First-principles data

We ran r2SCAN+D3(BJ) on Cs2AgInCl6 double perovskite (Fm-3m) and found that its formation energy per atom is -1.74 eV atom⁻¹. We ran DFT (PBEsol) on Ta2RuNi (P4/mmm) and found that its c13 is 216.0 GPa, its c33 is 347.3 GPa, its c44 is 108.5 GPa, its Poisson's ratio (Voigt–Reuss–Hill average) is 0.373, its aggregate compressional wave velocity VP is 4.802 km s⁻¹ and its polycrystalline transverse sound velocity is 2.163 km s⁻¹. When Al4PAs2Sb (R3m) is calculated with HLE16, the electron effective mass m* is 0.16 mₑ. We ran optPBE-vdW on LiSnP (P63mc) (same cell size and shape as LiZnP) and found that its density of states within about 0.2 eV of the Fermi energy is 0.262 states/eV per atom.